bare amorphous InGaZnO4, C atom (in C4H10In; bonded to 3 H and C; one of 2 alike) of reacted InEt3 (split into C4H10In (on O) and C2H5 (on In)), coverage 0.86 per nm² by r2SCAN+rVV10 (remark: one small patch, and a learned potential made the glass; other products may be lower) -> bond length C-H 1.09 Å, bond length C-C 1.52 Å, height above the adsorbate-free surface's top heavy atom 2.9 Å
β-Si3N4(0001) with 6.0 NH2 and 6.0 NH per nm², cell's unreacted N-H bonds (22, held in place) around the step N-H* + SiMe3Cl → N-SiMe2Cl* + CH4, 1.5 nm² cell by PBEsol Born charges (remark: not checked against measurements; rough, from few k-points) -> summed infrared intensity of their stretches (before the step, field normal to the surface) 230 km/mol
amorphous HfO₂ surface with an OH density of 6.7 nm⁻², reaction C6H5S* + H2O → PhSH + OH* at a full inhibitor layer of benzenethiol (bound by PhSH + OH* → C6H5S* + H2O; 4.2 per nm²), 1.19 nm² cell by rev-vdW-DF2//r2SCAN+rVV10 (remark: r2SCAN+rVV10 missed its lab check on layers' densities and losses; one patch of a glass that a learned potential made) -> reaction energy (from the separated reactants to the adsorbed products) -0.74 eV, reaction energy (from the separated reactants to the separated products) 0.00 eV, desorption energy of the gaseous product 0.74 eV
lithium interstitial in amorphous W₂N, relaxed from the largest voids, mean over sites by r²SCAN (remark: a learned potential made the glass) -> Bader charge of Li (at the easiest hop's saddle) 0.84 e, Bader volume of Li (at the easiest hop's saddle) 2.5 Å³, magnetic moment of Li (at the easiest hop's saddle) 0.0 μB, distance from Li to its nearest atom (at the easiest hop's saddle) 1.79 Å
SiO₂ in a low-density amorphous state, one CH4 molecule, at one cell's lowest site, centred 3.45 Å from the nearest atom of the undisturbed glass, closest contact H to O 2.72 Å, at rest by r2SCAN+rVV10 (remark: the glass is a bond-switching model) -> harmonic wavenumber of the guest with the glass held still (highest mode) 3140 cm-1, harmonic wavenumber of the guest with the glass held still (2nd highest mode) 3130 cm-1, harmonic wavenumber of the guest with the glass held still (3rd highest mode) 3120 cm-1, harmonic wavenumber of the guest with the glass held still (4th highest mode) 3010 cm-1, harmonic wavenumber of the guest with the glass held still (5th highest mode) 1540 cm-1, harmonic wavenumber of the guest with the glass held still (6th highest mode) 1540 cm-1
Σ3 (112)[11̄0] symmetric tilt grain boundary of CsCl-structured RuAl with substitutional Mn on Ru sites, 1.15 solute atoms per nm² by LDA + Landauer transport (remark: the same calculation in r2SCAN missed its lab check on pure metals' clean boundaries; what a magnetic solute adds depends strongly on the functional; may not be converged) -> specific resistance of one spin channel alone (spin up) 1.42 fΩ m², specific resistance of one spin channel alone (spin down) 1.57 fΩ m²
an O vacancy with added F near the interface of orthorhombic Hf0.5Zr0.5O2(100) on amorphous SiO2, 0.7 Å into the orthorhombic Hf0.5Zr0.5O2 from interface 1 by HISS (remark: one site in one model; one charge is only metastable; the same calculation in HSE06 missed its lab check) -> transition level above valence band of orthorhombic Hf0.5Zr0.5O2 (0/-1) 6.46 eV
reaction Ti(N(CH3)2)(Cp)* → Ti(Cp)* + N(CH3)2* on Si/Ti-terminated C54-TiSi2(131) (axes a < b < c) by harmonic transition-state theory on RPBE//rev-vdW-DF2 -> log10 of the forward rate constant in s⁻¹ (200 °C) 1.0, log10 of the forward rate constant in s⁻¹ (300 °C) 3.2, log10 of the forward rate constant in s⁻¹ (400 °C) 4.8, log10 of the backward rate constant in s⁻¹ (300 °C, per site at unit coverages) 6.4
gas-phase dissociation Sb(NMe2)3 → Sb(NMe2)2 + NMe2 by ωB97M-V//ωB97X-D3(BJ) (remark: not checked against measurements) -> bond dissociation energy at 0 K 2.33 eV
PdSi (space group No. 62), Si self-interstitial by r²SCAN (remark: not checked against measurements; its lowest form is Si on Pd's site plus Pd interstitial) -> migration volume (along b) -2.6 Å³, Vineyard attempt frequency (along b) 190 THz, magnitude of the saddle's imaginary frequency (along b) 1.8 THz
Pca2_1 ZrO₂ (001) slab in vacuum (3 cation layers), polar axis c, 1×2 cell, with 1 × (O²⁻ added on the positive face and O²⁻ taken off on the negative face) per 53 Å² cell by HSE06 on r2SCAN+rVV10 geometries (remark: not checked against measurements; it may have no barrier to the lower form; only metastable) -> surface energy (mean of both faces) 1.75 J/m2, energy relative to the bulk monoclinic (P21/c) phase 1035.8 meV per cation, vacuum level at the polarization's positive face minus that at its negative face 0.76 eV
a-In-Ga-O (cation ratio In:Ga = 3:1), O atom (bonded to 4 In at 2.12 to 2.26 Å), defect-free, quenched sample 1 by HSE06 on r2SCAN geometries (remark: such values missed their lab check; a learned potential made the glass) -> quadrupole coupling C_Q of ¹⁷O 1.02 MHz
bare W(110) surface, full inhibitor layer of ethanethiol (bound by EtSH → C2H5S* + ½ H2), 1.48 nm² cell, 6.1 molecules per nm² by r2SCAN+rVV10 (remark: the full layer's count is a toss-up) -> mean length of the S-W bonds to the surface 2.49 Å, mean Bader charge of a molecule's largest adsorbed fragment -0.60 e, change in the cell's dipole moment from the uninhibited surface (positive if its positive end points outward) 1.67 e Å
polar o-ZrO₂ with 6.25% of the cations replaced by Sc and 1.56% of the O sites left vacant as compensation, (111) film at +2% biaxial strain, one quasi-random Zr30Sc2O63 cell, uniform polarization reversal through the tetragonal structure by LDA (remark: not checked against measurements) -> switching barrier 22.8 meV per formula unit, energy of the reversed state relative to the start, with the dopants left in place 7.3 meV per formula unit, spontaneous polarization (half the charge switched along c) 46.9 μC/cm²
monoclinic HfO2(001) between Ti3AlC(001) electrodes, Al atom (bonded to 8 Ti at 2.66 to 2.78 Å and 1 La at 3.31 Å; bonded to the added La; 0.4 Å into the electrode from the electrode's outer plane) at La on Hf's site (2.8 Å into the monoclinic HfO2(001) from the electrode's outer plane) in a stack by PBEsol ΔSCF on r2SCAN geometries (remark: atoms' shifts narrowly missed their lab check; one small model of the interface; the stack's own moments are left out; the frozen core made Al's shifts 12% off in test molecules) -> core-level Al 2p binding-energy shift (relative to the mean line inside the electrode without the defect) -0.59 eV, initial-state part of the Al 2p shift (relative to the mean line inside the electrode without the defect) -0.45 eV, final-state (screening) part of the Al 2p shift (relative to the mean line inside the electrode without the defect) -0.14 eV
the second transition state in the aqueous cleavage of the Ge-Si bond of Ge(SiH3)(OH)2-SiH3 (a cluster model of SiGe) by HF with acetic acid, 3 further explicit waters, etchant at 1 mol/L, its parts already together, associative path; at this point: Ge-Si breaks and H transfer by B3LYP-D4/C-PCM -> Ge-Si distance (bond to the leaving group) 3.449 Å, magnitude of the imaginary frequency 82 cm-1
testibiopalladite (PdSbTe), r2SCAN structure by r²SCAN -> ballistic conductance per area (across the (001) plane) 0.390 ×10¹⁵ S/m², ballistic conductance per area (across the (110) plane) 0.354 ×10¹⁵ S/m², ballistic conductance per area (across the (111) plane) 0.361 ×10¹⁵ S/m²
Σ29 (520)[001] symmetric tilt grain boundary in CsCl-type RhAl by RPBE (remark: not checked against measurements) -> grain boundary energy 1.398 J/m²
adsorbed NH on the Co/Si-terminated (110) surface of CoSi₂, 1.21 nm² cell by rev-vdW-DF2 (remark: not checked against measurements) -> mean formation energy per adsorbate (0.8 per nm², against NH3(g) and H2(g)) -0.67 eV, mean formation energy per adsorbate (2.5 per nm², against NH3(g) and H2(g)) -0.70 eV, mean formation energy per adsorbate (4.9 per nm², against NH3(g) and H2(g)) -0.65 eV
lattice diffusion of Mo in Mo by r2SCAN+rVV10 (remark: the same calculation in r2SCAN missed its lab check) -> formation energy of the Mo vacancy 3.21 eV, formation energy of the Mo self-interstitial 8.10 eV
first transition state in the aqueous cleavage of the B-O bond of [B(OH)2F-OSiH3]⁻ (a cluster model of borosilicate glass) by water, 3 further explicit waters, in pure water, dissociative path; at this point: B-O breaks by ωB97M-V/SMD//B3LYP-D4 -> B-O Wiberg bond order (bond to the leaving group) 0.16, intrinsic atomic orbital charge on the central B 0.98 e, intrinsic atomic orbital charge on the leaving O -1.01 e
fluorinated β-Ga₂O₃ (010) surface with an F coverage of 11.6 nm⁻², ligand transfer F* + TiCl4 → Cl* + TiFCl3, which hands Cl to a top Ga atom (originally bonded to 3 F and 2 O; already with 1 Cl in place of as many F), 1.37 nm² cell by r2SCAN+rVV10 (remark: the surface is metastable, as it has a lower form) -> zero-point correction to the activation barrier (from the adsorbed state) 0.00 eV, zero-point correction to the transition-state energy (relative to the separated reactants) 0.03 eV, zero-point correction to the adsorption energy before reaction 0.03 eV
reaction Rh(CH2CHCHCH2)(Cp)* + O* → Rh(CH2CHCCH2)(Cp)* + OH* on Rh(211) by rev-vdW-DF2 (remark: this method missed its lab check) -> activation barrier from the separately adsorbed reactants 1.23 eV
gas-phase reaction Nb((CH3)3CN)(N(CH3)2)3 → NbH((CH3)3CN)(N(CH3)2)2 + CH3NCH2 by r2SCAN+rVV10//PBE0-D3(BJ) (remark: the same calculation in ωB97M-V missed its lab check on main-group barriers; the saddle lies below the separated products) -> activation enthalpy at 298 K (one step) 171.8 kJ/mol